Simulation summary

R-3m Ba$_{3}$P$_{2}$O$_{8}$(0001) covered by P6$_{3}$mc MoN(11-20) was studied in r2SCAN+rVV10, where its shortest interfacial contact distance equals 2.32 angstrom and its interface dipole Δ equals 3.68 eV.
Within r2SCAN+rVV10, R-3m Ba$_{2}$NF(10-14) covered by Pm-3m BaNbO$_{3}$(100) is found to have a shortest interfacial contact distance of 1.91 angstrom and an interface dipole Δ of 1.41 eV.
the junction between GaAs$_{1-x}$P$_{x}$ (x = 0.0625) and In$_{x}$Al$_{1-x}$P (x = 0.25), pseudomorphic on GaAs(001) was studied in HSE06 with spin–orbit coupling, where its conduction-band edge of In$_{0.25}$Al$_{0.75}$P above that of GaAs$_{0.9375}$P$_{0.0625}$ equals -0.109 eV, its valence-band edge of GaAs$_{0.9375}$P$_{0.0625}$ above that of In$_{0.25}$Al$_{0.75}$P equals 0.804 eV, its calculated band gap of GaAs$_{0.9375}$P$_{0.0625}$ equals 1.354 eV and its calculated band gap of In$_{0.25}$Al$_{0.75}$P equals 2.049 eV.
Ti$_{3}$Sn/a-SiO$_{2}$ was studied in r2SCAN with HSE06 band edges (remark: a learned potential made the glass; doubtful), where its p-type Schottky barrier height equals 5.135 eV.